Computed values

crystal; space group; case; method; remark; result
aluminum vacancy at the aluminum/lithium-terminated (110) face of Al3Li in the L12 structure; -; as-cleaved surface cell kept, top atoms shifted to the lowest minimum found; PBEsol; "the same calculation in r2SCAN missed its lab check on pure metals' adatoms; this form of the face wouldn't be stable in equilibrium"; migration energy along [001] 0.87 eV
gaseous NbCl4(SMe)⁻; -; doublet, anion of: tetrachloro(methanethiolato)niobium; ωB97X-D3(BJ); -; zero-point vibrational energy 1.209 eV
amorphous-phase Ga2O3; -; "Ga atom (bonded to 5 O; 2.97 Å from the defect) at interstitial H (charge -1; as H on metal; nearest metals Ga at 1.5 Å, Ga at 2.9 Å, Ga at 2.9 Å, Ga at 3.0 Å and Ga at 3.0 Å)"; LAK on r2SCAN geometries; "such values missed their lab check; a learned potential made the glass; usually not the lowest form at this charge; includes a lasting rearrangement of the glass"; ⁷¹Ga quadrupole coupling C_Q (eQV_zz/h) 17.7 MHz
bare C54-TiSi2(001); -; F atom (bonded to Mo, and to 2 Ti of the surface) of intact adsorbed MoF6, coverage 0.64 per nm²; r2SCAN ΔSCF on r2SCAN+rVV10 geometries; "its lab check passed, but had no case like this; the thin slab distorts; the surface is metastable, as it has a lower form; partly dissociated, with a bond stretched by over 18%; at best metastable, as a reacted form is lower; a bond of the surface opens"; F 1s binding energy (referenced to the Fermi level, calibrated to one measured line) 685.29 eV
hydrogen-passivated Si0.5Ge0.5(100)-2×1 surface with a single H bonded to every dimer atom; -; "etch step (*Si)Si(OH)3 + H2O(g) → *SiH + Si(OH)4(g) (H2O breaking the last Si-Si back bond; once the site has reacted with 2 H2O), Si–O = 1.63/1.64/1.65 Å and Si–Si = 2.36 Å at the reacting Si before scission of its 2.36 Å bond, 1.22 nm² supercell"; HSE06-D3(BJ)//r2SCAN+rVV10; "its k-points omit Γ, so the gap may be too wide; one random arrangement of the alloy"; "calculated electronic gap of the starting thin slab model, counting surface states 2.19 eV; energy of the highest occupied state of the initial slab, referenced to vacuum -5.43 eV; vacuum-aligned LUMO level of the starting slab -3.24 eV; calculated HOMO–LUMO gap of the thin slab at the transition state, including surface states 1.83 eV"
cubic cadmium telluride; F-43m, cubic; intrinsic stacking fault (ISF) on (111), stretched by 3% perpendicular to the plane, with the work term for that constant stress included; PBEsol on r2SCAN geometries; not checked against measurements; fault energy per unit area 9.1 mJ/m²
monoclinic HfO2; P21/c; Mn on Hf's site, net spin 3 μB at charge 0 and 4 μB at charge -1; HSE06; such values missed their lab check; "relaxation energy in charge state 0, from the equilibrium geometry of charge state -1 1.21 eV; Huang–Rhys factor S for relaxation in charge state 0 from the geometry of charge state -1 28; effective mode energy in charge state 0, one-dimensional 0/-1 configuration coordinate 38 meV; relaxation energy in charge state -1, from the equilibrium geometry of charge state 0 1.37 eV; Huang–Rhys factor S for relaxation in charge state -1 from the geometry of charge state 0 33; effective mode energy in charge state -1, one-dimensional 0/-1 configuration coordinate 36 meV"
dissociation of adsorbed CH2C(CH)N into adsorbed CHC(CH)N and H on Mo(111); -; -; harmonic transition-state theory on rev-vdW-DF2; this method missed its lab check on barriers; "log10 of the forward rate coefficient in s⁻¹ at 200 °C 5.5; log10 of the forward rate coefficient in s⁻¹ at 300 °C 6.8; log10 of the forward rate coefficient in s⁻¹ at 400 °C 7.7; base-10 logarithm of the per-site reverse rate constant in s⁻¹ at 300 °C and unit coverages 3.8"
NH3 adsorbed on bare Ru(10-10); -; coverage 1.09 per nm², intact; r2SCAN+rVV10; this method missed its lab check; binding energy to the surface (negative if bound) -1.40 eV
AlN; P63mc; wurtzite structure, in tension along [2-1-10], other stresses relaxed; r²SCAN; -; "d_min(Al–N) at peak stress (neighbor pairs of the unstrained lattice) 1.9 Å; maximum Al–N bond length at peak stress (bonds as defined in the unstrained crystal) 1.99 Å"
Hf(MeCp)2Me(OMe) adsorbed on amorphous SiO2 with 4.1 Si-CH3 per nm²; -; not dissociated, surface concentration 0.69E14 cm-2; rev-vdW-DF2//r2SCAN+rVV10; "not checked against measurements; one small patch, and a learned potential made the glass"; binding energy to the surface (negative if bound) -0.67 eV
amorphous In-Ga-Zn-O (In:Ga:Zn = 1:2:1); -; "O atom (bonded to 1 In and 2 Ga; 3.36 Å from the defect) at an O vacancy (charge 0; the missing O was bonded to 3 In and 1 Ga; nearest metals In at 1.3 Å, Ga at 2.0 Å, In at 2.4 Å, In at 2.5 Å and Zn at 3.1 Å)"; r²SCAN; "not checked against measurements; a learned potential made the glass; with the core hole its sign may differ"; "initial-state O 1s core-level shift (CLS) from the mean O binding energy in the defect-free film 0.28 eV; O 1s binding energy shift in the initial-state approximation, relative to the same atom without the defect -0.10 eV"